Simulation summary

cubic Rb2AuTlF6 in #225, on the lattice of Rb2AgTlF6 by HSE06 (remark: doubtful) → theoretical lowest direct band-gap energy E_dir 0.309 eV
triclinic C7H5NO5 in #2, -0.75% biaxial strain in the (001) plane by HSE06+D3 → theoretical lowest direct band-gap energy E_dir 3.611 eV
triclinic SiH3F2NOS in #2, at 0.5 GPa by r²SCAN+D3(BJ) → theoretical lowest direct band-gap energy E_dir 6.148 eV
cubic zinc peroxide, -3% uniaxial strain along [111] by r2SCAN → theoretical lowest direct band-gap energy E_dir 2.942 eV